DFT results

## (111)-oriented CoSi2 with a bare surface ending in the atomic planes Si, Co, Si, surface Si atom (bonded to 3 Co and 3 Si, and to F of the adsorbate; 0.1 Å below the adsorbate-free surface's top heavy atom) beside reacted CF3 (split into CF2 (on Co and Si) and F (on Si)), coverage 0.91 × 10¹⁴ cm⁻²
PBEsol ΔSCF on r2SCAN+rVV10 geometries results
remark: its lab check passed, but had no case like this; other products may be lower
Si 2p3/2 binding energy (referenced to the Fermi level, calibrated to one measured line): 99.89 eV
Si 2p3/2 CLS relative to the substrate component: 0.31 eV

## clean Si(100)-p(2×2) surface with asymmetric dimers, Si atom (bonded to 3 H and N; one of 3 alike) of intact adsorbed trisilylamine, coverage 0.85 × 10¹⁴ cm⁻²
PBEsol ΔSCF on r2SCAN+rVV10 geometries results
remark: its lab check passed, but had no case like this; at best metastable, as a reacted form is lower
E_B(Si 2p3/2) (adsorbate-free surface E_vac = 0, calibrated to one experimental line): 106.50 eV
Si 2p3/2 CLS relative to the substrate component: 2.16 eV